Task: estimate the transition-state theory on rev-vdW-DF2//r2SCAN+rVV10 result for the reaction O-H* + MoO2(acac)2 → O-MoO2(acac)* + Hacac (MoO2(acac)2 = bis(acetylacetonato)dioxomolybdenum) at a full inhibitor layer of (dimethylamino)trimethylsilane (bound by SiMe3(NMe2) + H* → SiC3H9* + C2H7N; 2.7 per nm²), less one molecule per cell, on a-Al2O3 with a surface OH coverage of 7.2 per nm² (lateral cell area 1.11 nm², under 10 Pa of gas) (remark: not checked against measurements; one patch of a glass that a learned potential made; the slab has a lower form; with estimated vibrations).
Answer: common logarithm of the rate coefficient for the reverse process (per second) at 250 °C 1.1, Arrhenius-form activation energy for release of the gaseous product from the surface at 250 °C 0.63 eV, log10 k_des (k_des in s⁻¹) for the gaseous product at 250 °C 11.9 and log10 of the reaction probability at 250 °C -4.7

Task: estimate the transition-state theory on r2SCAN+rVV10 result for the reaction [C6H5O3P]H* + Ru(EtCp)2 → [C6H5O3P]Ru(EtCp)* + EtCpH (Ru(EtCp)2 = bis(ethylcyclopentadienyl)ruthenium) at a full inhibitor layer of phenylphosphonic acid (bound by PhPO3H2 → PC6H6O3* + ½ H2; 1.9 per nm²) on clean (0001) surface of ruthenium (lateral cell area 1.57 nm², under 10 Pa of gas) (remark: not checked against measurements; from a constrained structure, not a true saddle; with estimated vibrations).
Answer: Arrhenius Ea of the reaction from the adsorbed state at 250 °C 0.88 eV, log10 of the frequency factor for reaction of the adsorbed molecule in s⁻¹ at 250 °C 12.8, base-10 logarithm of the unimolecular rate constant from the adsorbed state in s⁻¹ at 250 °C 4.3, common logarithm of the rate coefficient for the reverse process (per second) at 250 °C 8.3 and log10 of forward reaction events per site per second at 250 °C, disregarding the reverse reaction 1.2